First-principles data

PBEsol predicts that ordered Hf$_{0.5}$Zr$_{0.5}$Ga in C2 has an enthalpy of formation of -0.6 eV atom⁻¹.
r2SCAN gives Cr$_2$HfN$_5$Ti$_2$ in R3m (+0.8% biaxial strain parallel to (0001)) a relative change in the (0001) interplanar spacing of -0.519 %.
PBEsol predicts that K$_2$NbO$_6$Ta in Cm (uniaxial strain ε = -1% along [001]) has a strain energy E$_s$ of 0.805 meV per atom.
r2SCAN predicts that ThSi2-type yttrium disilicide (+3.6% biaxial strain parallel to (001)) (remark: doubtful) has a strain energy E$_s$ of 3.521 meV per atom.